Calculated properties

crystal & space group & system & functional & μ(Co) [μB] \\
\hline
hexagonal Ru & P6$_{3}$/mmc & solute Co on the (0001) surface, close-packed A step with fourfold microfacet, stepped (01$\bar{1}$9) without reconstruction (A and B steps alternate, average terrace width 10.5 Å), substitutional Co_Ru in the surface layer at the step bottom, 8.1 Å of step per Co & RPBE on rescaled PBEsol geometries & 1.3 \\